{"compound": "tetragonal MgY3Al2", "space_group": "P4/mmm", "method": "DFT (r2SCAN)", "average volume per atom [Å^3/atom]": 24.7}
{"compound": "AgCuAuI4", "space_group": "I-4", "method": "GFN1-xTB (tight binding)", "density of states within about 0.4 eV of the Fermi energy [states/eV per atom]": 1.184}